DFT results

WNiP2(10-14) surface (space group P63/mmc) was studied in r2SCAN meta-GGA, where its hydrogen adsorption energy calculated with the r²SCAN functional equals -0.93 eV, its sulfur adsorption energy calculated with the r²SCAN functional equals -1.902 eV and its E_ads(H) − E_ads(S) (r2SCAN) equals 0.98 eV.

Ag16Cd8PtSi7O32 (space group P1) was studied in r2SCAN meta-GGA, where its net spin moment equals 0.0 μ_B/atom.

Within HSE06 hybrid DFT, TaSb3O7 (space group C2221) is found to have an electron Fermi-surface complexity factor calculated with the HSE06 hybrid functional of 1.3, a minimum eigenvalue of the electron effective mass tensor at the HSE06 level of 0.50 m_0, a HSE06 conduction-band effective mass in the heavy-mass direction of 2.30 m_0, a minimum vertical separation between the two lowest conduction bands near the CBM (HSE06) of 0.40 eV, an assured electron complexity factor (HSE06) of 1.3 and an assured conduction-band density of states effective mass at the HSE06 level of 0.88 m_0.

Zr5Ge4(021) surface (space group Pnma) was studied in r2SCAN meta-GGA, where its specific surface energy equals 1.8 J m⁻².

Within r2SCAN+U, scaled to measurement, ZnGeTeO6 (space group P312) is found to have a Mn²⁺ emission energy (r2SCAN+U) of 2.04 eV.

Within HSE06 hybrid DFT, monoclinic FeAsO4 (space group P21/c) is found to have a calculated direct gap E_g^dir of 4.13 eV and a calculated fundamental gap including spin–orbit effects of 4.12 eV.

Within HSE06 hybrid DFT, Pb3Tb14Se24 (space group C2) (remark: 4f levels left out) is found to have a calculated VBM–CBM gap of 2.5 eV.

Within r2SCAN+rVV10, S_i in Ge2SbTe4 (space group C2/m) is found to have a volume change on inserting one S atom of 43.9 Å3 and a change in the cell's net magnetic moment due to a single sulfur interstitial of 0.00 μB.

Within r2SCAN meta-GGA, Sc3Mg4Al (space group P4mm) is found to have a net spin moment of 0.0 μ_B/atom.

Zr8C4O3 (space group C2/m) was studied in r2SCAN meta-GGA (remark: −3.70 eV and −4.10 eV on other faces), where its DFT-r2SCAN CO adsorption energy equals -3.867 eV.

Ag_i in MgHgZn2Se4 (space group I-42m) was studied in a hydrogen-like model (on r2SCAN+rVV10's band mass) (remark: a hydrogen-like estimate), where its donor transition level below the conduction band minimum equals 0.02 eV and its depth of the defect's deepest level from the nearer band edge equals 0.02 eV.

Within r2SCAN+rVV10, Ag2WS4 (space group I-42m) is found to have a G of 15 GPa and a Young's modulus of 38 GPa.

The (111) surface of Hf2MoIn (space group Fm-3m) was studied in r2SCAN meta-GGA, where its work function equals 4.0 eV.

CdZn4Te5(10-10) surface (space group P3m1) was studied in r2SCAN meta-GGA, where its specific surface energy equals 0.2 J m⁻².

Within r2SCAN meta-GGA, Y5Ir2 (space group C2/c) is found to have a G of 24 GPa and a Young's modulus of 64 GPa.

Within r2SCAN meta-GGA, NbSi2 (space group Cmcm) is found to have a net spin moment of 0.0 μ_B/atom.